Computed values

## Ga2RhNiLa (P4/nmm)
r2SCAN results
Rh 4d orbital occupancy per atom: 8.4
band center ε_4d − E_F of occupied Rh states: -2.46 eV
Ga 4s orbital occupancy per atom: 1.2
band center ε_4s − E_F of occupied Ga states: -6.80 eV
Ga 4p orbital occupancy per atom: 2.1
band center ε_4p − E_F of occupied Ga states: -2.86 eV

## HfMnF6 (C2/m)
r2SCAN+U+rVV10 results
electron mass 2° off the [101] direction: 0.59 m0
electron mass 2° off the [10−1] direction: 0.65 m0
electron effective mass along b: 0.84 m0

## Pt8MnLa3 (R3m)
r2SCAN results
plasma energy ħω_p: 3.12 eV
root-mean-square Fermi velocity: 3.98 ×10⁵ m/s
electrical resistivity times electron MFP: 21.3 ×10⁻¹⁶ Ω m²
min. plasma freq.: 2.95 eV
Drude plasma energy (maximum over directions): 3.20 eV
figure of merit ρλ along the optimal transport axis: 19.7 ×10⁻¹⁶ Ω m²

## Nb7Te12 (C2/m)
r2SCAN+rVV10 results
magnetic moment per atom: 0.00 Bohr magnetons per atom

## TiMnNa2Se4 (P2/m)
r2SCAN results
mean atomic volume: 21.6 Å3/atom

## Sc2Pd2Sn (R-3m)
r2SCAN results
ρ × λ (worst axis): 176 ×10⁻¹⁶ Ω m²

## CaUMo4O16 (P2/c)
r2SCAN shifted to the HSE06 gap results
refractive index along the b axis at 589 nm: 2.14
n(589 nm) nearly ⊥ bc: 2.16
refractive index at 589 nm at 10° to the c axis: 2.17

## Tl2PbHgCl4 (C2/m)
r2SCAN+rVV10 results
Hg 5d orbital occupancy per atom: 10
centre of gravity of the occupied Hg 5d states with respect to the top of the valence band: -5.32 eV
Cl 3p orbital occupancy per atom: 5.5
centre of gravity of the occupied Cl 3p states with respect to the top of the valence band: -2.71 eV

## SrY2O4 (strontium yttrium oxide) (Cmcm)
r2SCAN shifted to the HSE06 gap results
RI (long-wavelength limit): 1.90
optical permittivity ε_opt: 3.60
index of refraction n for 589 nm light: 1.93
long-wavelength birefringence: 0.048
Δn at 589 nm: 0.053
Abbe number V_d: 43

## Ti8GaGe2 (C2/m)
r2SCAN results
stiffness coefficient c11: 135 GPa
stiffness coefficient c12: 114 GPa
stiffness coefficient c13: 55.4 GPa
stiffness coefficient c22: 171 GPa
stiffness coefficient c23: 91.5 GPa
stiffness coefficient c33: 229 GPa

## SrGe2O5 (Cmce)
r2SCAN results
Ge 4s orbital occupancy per atom: 0.6
centre of gravity of the occupied Ge 4s states with respect to the top of the valence band: -7.81 eV
Ge 4p orbital occupancy per atom: 1.0
centre of gravity of the occupied Ge 4p states with respect to the top of the valence band: -4.71 eV
O 2p orbital occupancy per atom: 5.1
centre of gravity of the occupied O 2p states with respect to the top of the valence band: -2.74 eV

## Rb2Pu2HfSe6 (C2/m)
r2SCAN+rVV10 shifted to the HSE06 gap results
RI (long-wavelength limit): 2.30
optical permittivity ε_opt: 5.29
index of refraction n for 589 nm light: 2.50
long-wavelength birefringence: 0.306
Δn at 589 nm: 0.503
direct-transition absorption onset at α = 1 × 10⁴ cm⁻¹: 2.41 eV

## Mg2Ni3Ga4 (Fmmm)
r2SCAN results
mean Bader charge on magnesium atoms: 1.59 e
mean Bader charge on nickel atoms: -0.70 e
mean Bader charge on gallium atoms: -0.27 e

## In3Na3TeS8 (R-3m)
r2SCAN results
mean Bader charge on sodium atoms: 0.87 e
mean Bader charge on indium atoms: 1.46 e
mean Bader charge on tellurium atoms: 1.26 e
mean Bader charge on sulfur atoms: -1.03 e

## Ca3ZrSi2O9 (P21/c)
HSE06 results
calculated energy band gap: 6.33 eV

## Li7Mn5O12 (P-1)
HSE06 results
calculated energy band gap: 2.85 eV

## Pa2Se5 (C2/c)
r2SCAN+rVV10 results
formation energy from the elements: -1.50 eV atom⁻¹

## Dy2O2(SO4) (dysprosium oxysulfate) (C2/c)
r2SCAN results
m*_h,b: 1.3 m0
hole eff. mass (c direction): 2.0 m0

## AgSb2TeSe3 (R-3m)
r2SCAN+rVV10 results
bulk modulus: 55 GPa

## C7H13NO8 (P21)
r2SCAN+rVV10 results
principal EFG component V_zz at the N site: 2.80 ×10²¹ V/m²
N-site field-gradient asymmetry parameter: 0.70
magnitude of the N quadrupole coupling constant: 1.38 MHz
highest nuclear quadrupole resonance frequency of nitrogen: 1.28 MHz

## NH5FeP3O10 (C2/c)
r2SCAN+U results
first-neighbor distance r(N–H): 1.02 angstrom
first-neighbor distance r(H–O): 1.19 angstrom
first-neighbor distance r(P–O): 1.50 angstrom
first-neighbor distance r(Fe–O): 1.99 angstrom

## GaIn3O6 (Cmc21)
r2SCAN results
c-axis electron effective mass: 0.20 m0
a-axis electron effective mass: 0.20 m0
electron effective mass along b: 0.21 m0

## SnInAg2S4 (Pmn21)
r2SCAN+rVV10 results
formation energy from the elements: -0.38 eV atom⁻¹

## C10H16O2 (Cc)
r2SCAN+rVV10 results
E_above_hull: 105 meV atom⁻¹
cohesive energy: 4.55 eV atom⁻¹
theoretical density: 1.33 g/cm^3

## GaTa3N (Cmcm)
r2SCAN results
absorption cross section per unit volume of a small sphere in water from 400 to 700 nm: 12 μm²/μm³
absorption cross section per unit volume of a small sphere in water from 700 to 1350 nm: 4.3 μm²/μm³

## GaCu2La2 (Immm)
r2SCAN results
bandwidth of hyperbolic dispersion: 0.00 eV
average interband ε₂ between 800 and 2500 nm: 42

## Au2PdRhBa6 (R3)
r2SCAN results
Fermi-level DOS projected onto Ba 5d orbitals (per eV per Ba atom): 0.71
Fermi-level DOS projected onto Rh 4d orbitals (per eV per Rh atom): 0.20
Fermi-level DOS projected onto Pd 4d orbitals (per eV per Pd atom): 0.071
Fermi-level DOS projected onto Au 5d orbitals (per eV per Au atom): 0.023

## FePd2Pt8 (C2/m)
r2SCAN results
mean Bader charge on iron atoms: 1.07 e
mean Bader charge on palladium atoms: 0.12 e
mean Bader charge on platinum atoms: -0.16 e

## Au14CuPt (Amm2)
r2SCAN results
principal EFG component V_zz at the Cu site: -1.07 ×10²¹ V/m²
Cu-site field-gradient asymmetry parameter: 0.18
magnitude of the Cu quadrupole coupling constant: 5.71 MHz
highest nuclear quadrupole resonance frequency of copper: 2.87 MHz

## Zr2ZnSe4 (Fd-3m)
r2SCAN results
formation energy from the elements: -1.31 eV atom⁻¹

## Sc5Ru3 (P4/mmm)
r2SCAN results
g(E_F): 0.47 per eV per atom

## RbPSe6 (Pca21)
r2SCAN+rVV10 shifted to the HSE06 gap results
a-axis refractive index at 589 nm: 2.79
refractive index along the b axis at 589 nm: 3.19
refractive index n_c at 589 nm: 2.98